| Crystal | Space group | Case | Method | Volume [Å³/atom] |
|---|---|---|---|---|
| NbW3Se7Te | #156 | +1.5% uniaxial strain along [1-100] | HSE06+D3(BJ) | 20 |